Simulation summary

Compound; System; Theory; Remark; Quadrupole coupling C_Q of ¹¹⁵In [MHz]; Field-gradient asymmetry η
a-In₂O₃; "In atom (with a share of the trapped electrons; neighbours O at 2.12, 2.19, 2.26, 2.36 and 2.52 Å; nearest metal In at 3.26 Å; 2.86 Å from the defect) at interstitial H (charge -1; as a hydroxyl; nearest metals In at 2.5 Å, In at 2.7 Å, In at 2.9 Å, In at 2.9 Å and In at 3.1 Å)"; HSE06 on r2SCAN geometries; "such values missed their lab check, which had only other elements; a learned potential made the glass; the structure isn't a minimum in HSE06; it may ionize in a larger cell; metals trap two of the electrons, and in HSE06 such forms are almost never as stable as charge +1"; -199; 0.19